First-principles data

| Crystal | Case | Theory | Remark | Result |
|---|---|---|---|---|
| clean (110) facet of W | reaction WCl5 → WCl4* + Cl* at a full inhibitor layer of acetic acid (bound by AcOH → C2H3O2* + ½ H2; 7.4 per nm²), 1.48 nm² surface unit cell | r²SCAN+rVV10 | not checked against measurements; from a constrained structure, not a true saddle | ΔE‡ relative to the separated reactants 3.99 eV |
| methylated amorphous SiO2 (a model of SiOCH), with 2.8 Si-CH3 and 1.4 OH per nm² | reaction O-[C3H9Si]* + TaCl5 → O-TaCl4* + [C3H9Si]Cl at a full inhibitor layer of (dimethylamino)trimethylsilane (bound by SiMe3(NMe2) + H* → SiC3H9* + C2H7N; 0.7 per nm²), 1.45 nm² cell | ωB97M-V//r²SCAN+rVV10 | not checked against measurements; one patch of a glass that a learned potential made; the slab may have a lower form | ΔE‡ relative to the separated reactants 0.99 eV; activation barrier from the adsorbed state 1.58 eV; reaction energy before product desorption, relative to the separated reactants -0.86 eV; overall reaction energy, separated reactants to separated products -0.23 eV |
| a-Al₂O₃ slab with 7.2 surface OH per nm² | reaction O-H* + AlMe3 → O-AlMe2* + CH4 (AlMe3 = trimethylaluminium) at a full inhibitor layer of aniline (bound by aniline + OH* → C6H6N* + H2O; 4.5 per nm²), less one molecule per cell,, 1.11 nm² surface unit cell | ωB97M-V//r²SCAN+rVV10 | not checked against measurements; one patch of a glass that a learned potential made; the slab has a lower form | ΔE‡ relative to the separated reactants 0.14 eV; activation barrier from the adsorbed state 1.24 eV; transition-state energy difference between the inhibited and uninhibited surfaces (inhibited − uninhibited, each at its best site) 1.47 eV; reaction energy before product desorption, relative to the separated reactants -1.99 eV; overall reaction energy, separated reactants to separated products -2.09 eV |
| clean (0001) facet of Ru | reaction Hf(NMe2)4 → Hf(NMe2)3* + NMe2* (Hf(NMe2)4 = tetrakis(dimethylamido)hafnium) at a full inhibitor layer of C6H6 (bound by C6H6 → C6H6*; 2.5 per nm²), 1.57 nm² surface unit cell | r²SCAN+rVV10 | not checked against measurements; from a constrained structure, not a true saddle; includes a rearrangement of the surface; the inhibitors move aside, over an unknown barrier | ΔE‡ relative to the separated reactants 0.92 eV; activation barrier from the adsorbed state 1.77 eV; transition-state energy difference between the inhibited and uninhibited surfaces (inhibited − uninhibited, each at its best site) 4.11 eV |
| a-HfO₂ slab with 6.7 surface OH per nm² | reaction O-H* + Hf(NMe2)4 → O-Hf(NMe2)3* + HNMe2 (Hf(NMe2)4 = tetrakis(dimethylamido)hafnium) at a full inhibitor layer of chlorotrimethylsilane (bound by SiMe3Cl + H* → SiC3H9* + HCl; 2.5 per nm²), 1.19 nm² surface unit cell | HSE06-D3(BJ)//r²SCAN+rVV10 | not checked against measurements; a surface atom is drawn up, over an unknown barrier; from a constrained structure, not a true saddle; one patch of a glass that a learned potential made; the true top may be higher | ΔE‡ relative to the separated reactants 0.57 eV; activation barrier from the adsorbed state 1.60 eV; transition-state energy difference between the inhibited and uninhibited surfaces (inhibited − uninhibited, each at its best site) 2.62 eV |
| clean TiN(100) surface | reaction MoO2Cl2 → MoO2Cl* + Cl* at a full inhibitor layer of butyltrihydroxysilane (bound by Si(nBu)(OH)3 → SiC4H11O3* + ½ H2; 5.6 per nm²), less one molecule per cell,, 1.78 nm² surface unit cell | optB88-vdW//r²SCAN+rVV10 | not checked against measurements; from a constrained structure, not a true saddle | ΔE‡ relative to the separated reactants -0.15 eV; activation barrier from the adsorbed state 0.89 eV; transition-state energy difference between the inhibited and uninhibited surfaces (inhibited − uninhibited, each at its best site) 3.33 eV |
| β-Si₃N₄(0001) surface terminated with 6.0 OH nm⁻² and 6.0 NH nm⁻² | reaction O-[C4H12NSi]* + Ru(EtCp)2 → O-Ru(EtCp)* + [C4H12NSi]EtCp (Ru(EtCp)2 = bis(ethylcyclopentadienyl)ruthenium) at a full inhibitor layer of bis(dimethylamino)dimethylsilane (bound by SiMe2(NMe2)2 + H* → SiC4H12N* + C2H7N; 2.0 per nm²), 1.50 nm² surface unit cell | rev-vdW-DF2//r²SCAN+rVV10 | not checked against measurements; from a constrained structure, not a true saddle; the slab has a lower form | ΔE‡ relative to the separated reactants 7.75 eV; activation barrier from the adsorbed state 8.28 eV |